Calculated properties

Cu3Si (P63/mmc) | r2SCAN meta-GGA | nearest neighbours (Cu–Si): 2.52 Å